Relaxed structures from a DFT study of W on Hf's site next to a vacancy of O in HfO2 (P21/c); on the O site with 3 Hf at a mean 2.08 Å

They can include metastable forms, forms that only their symmetry keeps from distorting, and reference structures, such as a clean host or a free molecule. Many lattices were held, and may come from another functional. Learned potentials proposed many of the starting structures, and made any amorphous part.

A supercell with the defect (47 Hf, 95 O and 1 W atoms, charge +2), relaxed in HSE06:
143
Lattice="-4.2489 10.3633 -5.2169 4.2489 10.3633 5.2169 11.0918 -5.1816 -5.2374" pbc="T T T"
W 7.806 5.411 -8.98
O 6.389 6.497 -7.986
O 6.69 3.883 -7.741
O 6.617 9.036 -7.741
O 8.49 0.892 -7.052
O 3.415 6.092 -7.061
O 8.478 11.216 -7.034
Hf 5.083 4.938 -6.752
Hf 5.065 10.171 -6.771
Hf 7.303 2.381 -6.318
Hf 2.204 7.566 -6.321
Hf 7.242 7.624 -6.304
O 9.033 8.565 -6.108
O 9.034 -1.716 -6.035
O 3.902 3.471 -6.021
O 8.988 3.543 -6.034
O -1.215 8.666 -5.989
O 3.911 8.666 -6.017
O 10.851 1.255 -5.355
O 5.733 6.442 -5.377
O 10.844 6.417 -5.379
O 10.868 -3.923 -5.311
O 5.738 1.253 -5.347
O 0.613 6.465 -5.331
O 0.615 11.632 -5.326
O 5.75 11.606 -5.34
O 10.869 11.629 -5.349
O 6.207 3.917 -5.117
O 1.105 9.115 -5.107
O 6.252 9.068 -5.137
O 8.116 6.763 -4.602
O 8.059 1.717 -4.457
O 2.938 6.884 -4.436
O 2.939 12.076 -4.432
O 8.06 12.077 -4.43
Hf 9.761 -2.354 -4.17
Hf -0.444 7.958 -4.165
Hf 9.767 7.963 -4.178
O -2.212 11.994 -4.238
Hf 4.644 2.794 -4.139
Hf 9.762 2.808 -4.148
Hf 4.635 7.979 -4.139
Hf -0.41 13.196 -4.109
Hf 4.657 13.177 -4.14
Hf 9.769 13.171 -4.127
Hf 6.866 0.223 -3.718
Hf 11.989 0.22 -3.711
Hf 1.766 5.39 -3.699
Hf 6.876 5.38 -3.715
Hf 11.991 5.391 -3.71
Hf 1.771 10.588 -3.708
Hf 6.878 10.583 -3.699
Hf 11.98 10.579 -3.707
Hf 6.881 15.767 -3.707
O 8.579 -0.866 -3.43
O 3.46 4.28 -3.389
O 8.574 4.274 -3.397
O 8.57 9.437 -3.441
O 3.457 9.473 -3.408
O -1.715 9.585 -3.389
O 3.475 14.667 -3.4
O 8.6 14.673 -3.411
O 10.427 6.518 -2.757
O 5.3 1.332 -2.729
O 10.429 1.346 -2.738
O 0.205 6.506 -2.731
O 5.308 6.5 -2.746
O 0.166 11.687 -2.724
O 5.304 11.694 -2.728
O 10.421 11.707 -2.731
O 5.324 16.879 -2.727
O 5.785 -1.328 -2.507
O 0.669 3.832 -2.499
O 5.782 3.847 -2.498
O 10.908 3.853 -2.513
O 0.604 9.017 -2.509
O 5.773 9.025 -2.512
O 10.901 9.036 -2.518
O 0.678 14.203 -2.506
O 5.794 14.213 -2.503
O 7.65 6.105 -1.879
O 2.487 0.883 -1.775
O 7.619 0.897 -1.841
O 2.502 6.036 -1.807
O 12.734 6.057 -1.832
O 2.486 11.225 -1.817
O 7.625 11.24 -1.841
O 2.513 16.437 -1.816
Hf 4.219 -0.207 -1.53
Hf 4.21 4.95 -1.524
Hf -0.902 4.979 -1.536
Hf 9.335 4.966 -1.543
Hf -0.843 10.116 -1.518
Hf 4.215 10.144 -1.527
Hf 9.333 10.137 -1.544
Hf -0.894 15.33 -1.533
Hf 4.227 15.327 -1.536
Hf 1.293 2.398 -1.116
Hf 6.445 2.38 -1.094
Hf 11.567 2.377 -1.09
Hf 1.337 7.538 -1.079
Hf 6.443 7.556 -1.099
Hf 11.552 7.561 -1.104
Hf 1.333 12.736 -1.085
Hf 6.435 12.729 -1.093
Hf 1.343 17.909 -1.081
O 3.019 3.425 -0.751
O 8.145 3.49 -0.79
O 13.318 3.451 -0.807
O 3.035 8.642 -0.799
O 8.144 8.666 -0.796
O 3.036 13.832 -0.805
O 4.881 6.436 -0.127
O 10.002 6.44 -0.13
O 4.865 11.622 -0.116
O 0.256 3.915 0.115
O 5.346 3.927 0.116
O 10.478 3.919 0.1
O 0.238 9.1 0.097
O 5.345 9.108 0.123
O 10.467 9.103 0.094
O 0.211 14.284 0.108
O 5.347 14.299 0.103
O 0.279 19.52 0.235
O 2.069 6.896 0.8
O 7.201 6.885 0.772
O 12.325 6.891 0.774
O 2.055 12.089 0.796
O 7.18 12.066 0.788
O 2.072 17.286 0.816
Hf 3.788 7.986 1.086
Hf 8.901 7.994 1.072
Hf 3.777 13.171 1.068
Hf 6.022 5.411 1.516
Hf 6.005 10.576 1.534
O 2.608 4.296 1.804
O 2.617 9.494 1.814
O 7.707 9.479 1.827
O 2.611 14.683 1.801
O 4.444 6.503 2.49
O 4.433 11.703 2.505
O 4.908 9.026 2.762
Hf 3.343 10.159 3.693
